low-cristobalite SiO₂(101) carrying 4.9 single (Q³) SiOH groups per 100 Å², reaction O-SiH2(NHtBu)* + OH → O-SiH(NHtBu)* + H2O (hydrogen abstraction by a radical; following O-H* + SiH2(NHtBu)2 → O-SiH2(NHtBu)* + tBuNH2; the grafted Si is bonded to one O of the surface), slab area 1.63 nm² per cell by HSE06-D3(BJ)//r²SCAN+rVV10 -> computed thin-slab band gap with surface states for the starting surface 6.12 eV, slab HOMO energy vs. vacuum before reaction -7.12 eV, vacuum-referenced LUMO level of the slab prior to the reaction -1.00 eV, computed HOMO–LUMO gap of the thin slab after reaction (including surface states, any gaseous by-product removed) 2.91 eV, highest occupied level of the slab relative to the vacuum level after the reaction and removal of any gaseous product -5.35 eV, energy of the slab's lowest unoccupied state relative to the vacuum level after reaction and removal of any gas-phase product -2.43 eV
otherwise passivated Si(001)-(2×1):H surface, reaction I* + H* → HI(g) (recombinative desorption) at neighbouring atoms of two dimers in one row (Si-I and Ge-H), slab area 2.36 nm² per cell by r²SCAN+rVV10 (remark: its k-points omit Γ, so the gap may be too wide) -> computed thin-slab band gap with surface states for the starting surface 1.97 eV, computed HOMO–LUMO gap of the thin slab after reaction (including surface states, any gaseous by-product removed) 1.05 eV